r²SCAN gives CdSbP (No. 5) a formation energy per atom of -0.07 eV/atom.